According to MACE-MPA-0 (machine-learned potential), K2BaTa2O7 in I4/mmm has a minimum optical phonon frequency ω_min at the Γ point (imaginary modes negative) of 62.05 cm^-1.
At the GGA-PBEsol level, orthorhombic NbW2Mo9 in Immm shows a DOS near EF (about ±0.4 eV) of 0.581 states/eV per atom, a GH of 128.3 GPa, a Hill Young's modulus EH of 333.7 GPa, a highest Gamma-point phonon wavenumber of the calculated cell of 271.7 cm^-1, an E_mix (ref. NbMo3 and WMo3, both Immm) of -5.071 meV per atom and a Voigt-Reuss-Hill Poisson ratio ν_VRH of 0.301.
At the HSE06 level, Ga4PAs2Sb in I-4 shows a calculated minimum direct energy gap of 1.178 eV.
According to r²SCAN, MgZn4Se3Te2 in Cm (+2% biaxial strain in the (001) plane) has a strain energy per atom of 5.169 meV per atom and an average in-plane stress (tensile positive) of 1.582 GPa.